Calculations on the ligand transfer O* + CCl4 → O-CCl3* + Cl*, which hands Cl to a top Hf atom (originally bonded to 5 O) on bare amorphous HfO2 (1.19 nm² cell) with rev-vdW-DF2//r2SCAN+rVV10 (remark: not checked against measurements; one patch of a glass that a learned potential made) yield an adsorption energy before reaction (negative if bound) of -0.72 eV and an E(product) − E(separated reactants) of -1.69 eV.

Calculations on the gas-phase dissociative electron attachment e⁻ + SeMeCl → SeCl⁻ + CH3 with CCSD(T)//ωB97X-D3(BJ) (remark: not checked against measurements) yield a minimum energy thermochemically required for the reaction at 0 K of 0.16 eV.

With HSE06-D3(BJ)//r2SCAN+rVV10, we obtain for the reaction La(hfac)2* + Cl* → La vacancy + LaCl(hfac)2(g) at a top La atom (originally bonded to 8 Cl) on (10-10) surface of LaCl3 (1.96 nm² cell) (remark: not checked against measurements) an E_des of the etch product of 4.23 eV.

With r2SCAN with semicore states, we obtain for an O atom (bonded to 1 In, 1 Ga and 2 Zn at 1.85 to 2.63 Å) in amorphous In-Ga-Zn oxide (In:Ga:Zn = 2:2:1) (defect-free, quenched sample 4) (remark: such values missed their lab check; a learned potential made the glass) a ¹⁷O quadrupolar coupling constant C_Q of -3.58 MHz.

Calculations on Hf0.5Zr0.5O2 (Pca2₁) doped with Ti at 6.25% of the cation sublattice ((001) film at +2% biaxial strain, one quasi-random Hf15Zr15Ti2O64 cell) with LDA (remark: not checked against measurements) yield a direction-averaged clamped-strain static permittivity of 27.3, a static relative permittivity ε_r along the film normal at constant strain of 27.6, a tr(ε_∞)/3 of 5.45, a static dielectric tensor component ε_11 at fixed strain, with 1 along the long axis a of 23.0, a clamped static relative permittivity along b of 31.2 and a κ along the polar axis c (static, fixed strain) of 27.6.

Calculations on acetic acid adsorbed on bare W(110) (coverage 0.88 per nm², reacted: split into C2H4O (on W) and O (on W), 1 C-O bond opened) with vdW-DF2 (remark: the same calculation in r2SCAN+rVV10 missed its lab check; other products may be lower) yield an energy of reactive adsorption from the gas phase, negative for exothermic adsorption of -1.96 eV.

With a collision-limit estimate on ωB97M(2)//PBE0-D3(BJ), we obtain for the gas-phase reaction Mn(tfac)2 → Mn(tfac) + tfac (tfac: trifluoroacetylacetonato) (remark: not checked against measurements) a log10 of the upper-bound first-order rate constant (s⁻¹) in the high-pressure limit at 200 °C of -29.2, a log10 of the upper-bound first-order rate constant (s⁻¹) in the high-pressure limit at 300 °C of -20.5 and a log10 of the upper-bound first-order rate constant (s⁻¹) in the high-pressure limit at 400 °C of -14.4.

Calculations on the gas-phase reaction GaCl2(OSiMe3) → GaCl2 + OSiMe3 with r2SCAN-D4//PBE0-D3(BJ) (remark: not checked against measurements) yield a bond dissociation enthalpy (BDE) at 298 K of 407.8 kJ/mol.

Calculations on Au_W point defect in suspended monolayer 2H-WSe2 with HSE06 (remark: the spin is unsure; may be a broken-symmetry spin state; such sites, shapes and spins missed their lab check) yield a net magnetic moment from spin at q = +1 of 0.0 Bohr magnetons.

With r2SCAN, we obtain for the Ga vacancy at the Ga-core 30° Shockley partial in cubic GaAs (gallium(III) arsenide) [F-43m, no. 216] (Burgers vector 1/6⟨112⟩, line along ⟨110⟩, glide plane (111), core structure: glide set, with its core atoms paired along the line, one defect per 16.0 Å of line) (remark: not checked against measurements) an ε(+1/-1) − E_VBM in the bulk of 0.19 eV, an ε(-1/-2) − E_VBM in the bulk of 0.30 eV and an ε(-2/-3) − E_VBM in the bulk of 0.53 eV.

With r2SCAN+rVV10, we obtain for wurtzite Al0.67Sc0.33N containing 16.7 at.% boron relative to total cations ((0001) film at 0% biaxial strain, one quasi-random Al24Sc16B8N48 cell) (remark: the same calculation in HSE06 missed its lab check) a calculated electronic band gap (counting any defect levels) of 2.53 eV.

With ωB97X-D3(BJ), we obtain for gaseous H2S2 (name: disulfane) a partial charge per SH group (Hirshfeld) of 0.00 e.